formula, system, theory, remark, ionization energy [eV]
Mo1 S1 Te1, "2D sheet, two layers, turned 180°, S over Te", r²SCAN, doubtful, 3.36